{"compound": "an isolated pair of neutral Kr and Rb atoms", "system": "lowest electronic state found", "method": "scalar-relativistic r2SCAN", "highest occupied orbital eigenvalue εH at 1.3 Å [eV]": -2.58, "highest occupied orbital eigenvalue εH at 1.4 Å [eV]": -3.13, "highest occupied orbital eigenvalue εH at 1.5 Å [eV]": -3.05, "highest occupied orbital eigenvalue εH at 1.6 Å [eV]": -2.78, "highest occupied orbital eigenvalue εH at 1.8 Å [eV]": -2.46, "highest occupied orbital eigenvalue εH at 2 Å [eV]": -2.35}
{"compound": "an isolated pair of neutral Ni and Mo atoms", "system": "lowest electronic state found", "method": "scalar-relativistic r2SCAN", "highest occupied orbital eigenvalue εH at 0.6 Å [eV]": -4.54, "highest occupied orbital eigenvalue εH at 0.7 Å [eV]": -4.31, "highest occupied orbital eigenvalue εH at 0.8 Å [eV]": -4.33, "highest occupied orbital eigenvalue εH at 0.9 Å [eV]": -4.38, "highest occupied orbital eigenvalue εH at 1 Å [eV]": -4.41, "highest occupied orbital eigenvalue εH at 1.1 Å [eV]": -4.36}
{"compound": "isolated neutral P–Cr atom pair", "system": "lowest electronic state found", "method": "scalar-relativistic r2SCAN", "highest occupied orbital eigenvalue εH at 0.2 Å [eV]": -4.56, "highest occupied orbital eigenvalue εH at 0.25 Å [eV]": -3.80, "highest occupied orbital eigenvalue εH at 0.3 Å [eV]": -5.41, "highest occupied orbital eigenvalue εH at 0.35 Å [eV]": -5.25, "highest occupied orbital eigenvalue εH at 0.4 Å [eV]": -5.29, "highest occupied orbital eigenvalue εH at 0.45 Å [eV]": -4.90}
{"compound": "an isolated pair of neutral Al and S atoms", "system": "lowest electronic state found", "method": "scalar-relativistic r2SCAN", "highest occupied orbital eigenvalue εH at 0.4 Å [eV]": -6.59, "highest occupied orbital eigenvalue εH at 0.45 Å [eV]": -3.90, "highest occupied orbital eigenvalue εH at 0.5 Å [eV]": -4.91, "highest occupied orbital eigenvalue εH at 0.6 Å [eV]": -4.61, "highest occupied orbital eigenvalue εH at 0.7 Å [eV]": -4.15, "highest occupied orbital eigenvalue εH at 0.8 Å [eV]": -3.76}
{"compound": "isolated neutral Zn–Br atom pair", "system": "lowest electronic state found", "method": "scalar-relativistic r2SCAN", "highest occupied orbital eigenvalue εH at 1.2 Å [eV]": -3.94, "highest occupied orbital eigenvalue εH at 1.3 Å [eV]": -4.22, "highest occupied orbital eigenvalue εH at 1.4 Å [eV]": -4.46, "highest occupied orbital eigenvalue εH at 1.5 Å [eV]": -4.67, "highest occupied orbital eigenvalue εH at 1.6 Å [eV]": -4.85, "highest occupied orbital eigenvalue εH at 1.8 Å [eV]": -5.20}
{"compound": "an isolated pair of neutral Y and Pb atoms", "system": "lowest electronic state found", "method": "scalar-relativistic r2SCAN", "highest occupied orbital eigenvalue εH at 0.35 Å [eV]": -3.53, "highest occupied orbital eigenvalue εH at 0.4 Å [eV]": -2.37, "highest occupied orbital eigenvalue εH at 0.45 Å [eV]": -3.05, "highest occupied orbital eigenvalue εH at 0.5 Å [eV]": -3.32, "highest occupied orbital eigenvalue εH at 0.6 Å [eV]": -3.76, "highest occupied orbital eigenvalue εH at 0.7 Å [eV]": -4.34}
{"compound": "isolated neutral Si–Nb atom pair", "system": "lowest electronic state found", "method": "scalar-relativistic r2SCAN", "highest occupied orbital eigenvalue εH at 1.1 Å [eV]": -3.72, "highest occupied orbital eigenvalue εH at 1.2 Å [eV]": -3.91, "highest occupied orbital eigenvalue εH at 1.3 Å [eV]": -3.72, "highest occupied orbital eigenvalue εH at 1.4 Å [eV]": -3.32, "highest occupied orbital eigenvalue εH at 1.5 Å [eV]": -3.64, "highest occupied orbital eigenvalue εH at 1.6 Å [eV]": -4.06}
{"compound": "an isolated pair of neutral Be and Mn atoms", "system": "lowest electronic state found", "method": "scalar-relativistic r2SCAN", "highest occupied orbital eigenvalue εH at 0.1 Å [eV]": -2.76, "highest occupied orbital eigenvalue εH at 0.125 Å [eV]": -5.04, "highest occupied orbital eigenvalue εH at 0.15 Å [eV]": -5.07, "highest occupied orbital eigenvalue εH at 0.2 Å [eV]": -5.10, "highest occupied orbital eigenvalue εH at 0.25 Å [eV]": -5.12, "highest occupied orbital eigenvalue εH at 0.3 Å [eV]": -5.03}
{"compound": "isolated neutral C–Sb atom pair", "system": "lowest electronic state found", "method": "scalar-relativistic r2SCAN", "highest occupied orbital eigenvalue εH at 1.8 Å [eV]": -6.45}
{"compound": "isolated neutral K–Pt atom pair", "system": "lowest electronic state found", "method": "scalar-relativistic r2SCAN", "highest occupied orbital eigenvalue εH at 0.3 Å [eV]": -4.41, "highest occupied orbital eigenvalue εH at 0.35 Å [eV]": -4.19, "highest occupied orbital eigenvalue εH at 0.4 Å [eV]": -3.87, "highest occupied orbital eigenvalue εH at 0.45 Å [eV]": -2.69, "highest occupied orbital eigenvalue εH at 0.5 Å [eV]": -2.08, "highest occupied orbital eigenvalue εH at 0.6 Å [eV]": -1.92}
{"compound": "isolated neutral Sc–Mo atom pair", "system": "lowest electronic state found", "method": "scalar-relativistic r2SCAN", "highest occupied orbital eigenvalue εH at 1.2 Å [eV]": -4.25, "highest occupied orbital eigenvalue εH at 1.3 Å [eV]": -3.41, "highest occupied orbital eigenvalue εH at 1.4 Å [eV]": -2.86, "highest occupied orbital eigenvalue εH at 1.5 Å [eV]": -2.52, "highest occupied orbital eigenvalue εH at 1.6 Å [eV]": -2.33, "highest occupied orbital eigenvalue εH at 1.8 Å [eV]": -3.67}
{"compound": "isolated neutral Cs–Ta atom pair", "system": "lowest electronic state found", "method": "scalar-relativistic r2SCAN", "highest occupied orbital eigenvalue εH at 2.6 Å [eV]": -3.06, "highest occupied orbital eigenvalue εH at 2.8 Å [eV]": -2.92}